Relaxed structures from a DFT study of gaseous SbCl2(NEt2); name: dichloro(diethylamido)antimony

They can include metastable forms and fragments. An ion may have rearranged or come apart. Learned potentials proposed many of the starting structures.

The neutral form of SbCl2(NEt2) (4 C, 2 Cl, 10 H, 1 N and 1 Sb atoms, singlet), relaxed in ωB97X-D3(BJ):
18
pbc="F F F"
Sb 2.414 0.776 -0.109
Cl 3.185 -0.966 -1.474
Cl 2.069 2.233 -1.922
C -0.499 -1.894 -0.899
C -0.221 -0.396 -1.007
N 0.578 0.116 0.102
C -0.08 0.309 1.389
C -1.059 1.482 1.424
H 0.446 -2.457 -0.89
H -1.056 -2.14 0.019
H -1.101 -2.236 -1.756
H 0.319 -0.19 -1.944
H -1.168 0.168 -1.076
H -0.594 -0.623 1.683
H 0.702 0.467 2.155
H -1.878 1.347 0.701
H -0.546 2.425 1.179
H -1.51 1.58 2.424

The cation of SbCl2(NEt2) (4 C, 2 Cl, 10 H, 1 N and 1 Sb atoms, charge +1, doublet), relaxed in ωB97X-D3(BJ):
18
pbc="F F F"
Sb -0.456 1.611 -1.624
Cl -2.454 1.493 -0.494
Cl -0.929 0.118 -3.295
C 0.844 1.98 1.248
C 0.859 0.483 0.988
N 0.373 0.089 -0.318
C 0.369 -1.326 -0.623
C -1.007 -1.943 -0.304
H -0.177 2.393 1.22
H 1.49 2.525 0.541
H 1.236 2.176 2.256
H 1.878 0.062 1.09
H 0.243 -0.065 1.729
H 1.158 -1.814 -0.031
H 0.588 -1.451 -1.694
H -1.265 -1.81 0.756
H -0.953 -3.02 -0.519
H -1.798 -1.502 -0.925

The anion of SbCl2(NEt2) (4 C, 2 Cl, 10 H, 1 N and 1 Sb atoms, charge -1, doublet), relaxed in ωB97X-D3(BJ):
18
pbc="F F F"
Sb 1.87 -1.24 0.438
Cl 0.777 -3.508 1.104
Cl 2.881 0.953 -0.626
C -0.668 -0.446 -2.093
C -0.877 -1.007 -0.681
N 0.003 -0.453 0.334
C -0.221 0.955 0.616
C 0.352 1.379 1.964
H -1.339 -0.944 -2.816
H 0.374 -0.601 -2.417
H -0.867 0.637 -2.134
H -0.737 -2.099 -0.688
H -1.927 -0.832 -0.369
H -1.318 1.115 0.626
H 0.194 1.617 -0.169
H 1.451 1.314 1.958
H 0.084 2.426 2.184
H -0.033 0.734 2.77

The neutral form of SbCl(NEt2) (4 C, 1 Cl, 10 H, 1 N and 1 Sb atoms, doublet), relaxed in ωB97X-D3(BJ):
17
pbc="F F F"
Sb -0.161 1.608 1.778
Cl -2.281 2.014 0.793
C -1.083 -1.572 1.436
C -0.407 -0.959 0.218
N 0.472 0.154 0.567
C 1.42 0.536 -0.48
C 0.783 1.105 -1.748
H -1.669 -2.457 1.144
H -0.336 -1.879 2.186
H -1.781 -0.863 1.91
H 0.214 -1.725 -0.282
H -1.181 -0.651 -0.511
H 2.031 -0.352 -0.731
H 2.119 1.278 -0.057
H 0.129 0.369 -2.238
H 0.173 1.992 -1.512
H 1.559 1.401 -2.473

The cation of SbCl(NEt2) (4 C, 1 Cl, 10 H, 1 N and 1 Sb atoms, charge +1, singlet), relaxed in ωB97X-D3(BJ):
17
pbc="F F F"
Sb 1.797 1.261 0.706
Cl 1.875 2.815 -0.952
C -0.36 0.017 -2.173
C -0.729 0.813 -0.925
N 0.115 0.45 0.23
C -0.388 -0.681 1.029
C 0.538 -1.091 2.159
H -0.441 -1.067 -2.003
H 0.665 0.248 -2.499
H -1.044 0.281 -2.994
H -0.631 1.89 -1.111
H -1.773 0.625 -0.629
H -1.374 -0.388 1.426
H -0.556 -1.527 0.342
H 1.52 -1.437 1.789
H 0.096 -1.93 2.714
H 0.69 -0.277 2.89

The anion of SbCl(NEt2) (4 C, 1 Cl, 10 H, 1 N and 1 Sb atoms, charge -1, singlet), relaxed in ωB97X-D3(BJ):
17
pbc="F F F"
Sb -0.342 1.704 1.801
Cl -2.055 2.557 0.175
C -0.951 -1.742 1.451
C -0.486 -0.922 0.253
N 0.384 0.186 0.628
C 1.35 0.523 -0.407
C 0.763 1.097 -1.701
H -1.61 -2.568 1.128
H -0.086 -2.167 1.987
H -1.502 -1.101 2.156
H 0.078 -1.589 -0.432
H -1.374 -0.579 -0.317
H 1.943 -0.388 -0.653
H 2.053 1.256 0.019
H 0.069 0.387 -2.18
H 0.199 2.016 -1.484
H 1.566 1.329 -2.425
